Computed values

Calculations on an O atom (bonded to 3 In and 1 Zn; 3.07 Å from the defect) at an O vacancy holding one H (charge -1; as H on metal; the missing O was bonded to 1 In, 1 Ga and 2 Zn; nearest metals Zn at 1.6 Å, Ga at 1.7 Å, Zn at 2.0 Å, In at 2.6 Å and Zn at 3.2 Å) in a-InGaZnO (In:Ga:Zn = 4:2:3) with r2SCAN (remark: such values missed their lab check; a learned potential made the glass; it may ionize in a larger cell; metals trap two of the electrons, and in HSE06 such forms are almost never as stable as charge +1) yield a quadrupole coupling C_Q of ¹⁷O of 2.61 MHz and a field-gradient asymmetry η of 0.61.